Simulation summary

At the DFT-PBEsol level, a (110) slab of Sc3InAlN5 [No. 107] (4.4 Å thick layer) shows a surface energy γ of 1.1 J/m². According to MACE-MPA-0 (machine-learned potential), Hg3Zn2SeTe4 [No. 160] has an atomic volume of 33 Å³ per atom. At the DFT-r2SCAN level, a (001) thin film of Ta3N5 (thickness ≈ 10 Å) shows an ionization potential (IP) of 4.8 eV. According to r2SCAN+SOC, the point defect P_C (site 2 of 3) in Mo6C5 [No. 12] (substituted fraction x = 1/15) (remark: doubtful: it includes the strain energy of another functional's geometry) has a substitution energy of 0.8 eV. At the DFT-HSE06 level, MgZnCd4O6 [Cm] shows a calculated energy band gap of 1.6 eV. According to DFT-r2SCAN, the neutral point defect Zn_Cd in MgCdZnO3 [No. 4] (supercell size: 24 atoms) has a calculated width of the largest electronic gap close to EF of 1.492 eV and a calculated E_LUMO − E_HOMO of 1.492 eV. According to DFT-PBEsol, PdAu2Ag2Sb [No. 115] has an electronic density of states near the Fermi level (within about 0.4 eV) of 0.406 states/eV per atom. At the DFT-PBE level, a (001) slab of AuCuIn [No. 63] (6.8 Å thick layer) shows a workfunction of 4.5 eV. According to DFT (LDA), a freestanding sheet of WMoS3Se [No. 6] (layer count 3) (remark: doubtful) has an average electron effective mass of 0.51 m_e. According to HSE06@PBE, ZnWO4 [P2/c] has a calculated minimum direct energy gap of 4.704 eV. According to DFT-PBEsol, zirconium-site vanadium in BaSrZrTiO6 [No. 84] (substituted fraction x = 1/4) has a substitution energy of 3.1 eV. At the DFT-PBE level, a (11-20) slab of CuPt-ordered GaAlAs2 [No. 160] (4.0 Å thick layer) (remark: doubtful: it includes the strain energy of another functional's geometry) shows a surface energy γ of 0.5 J/m².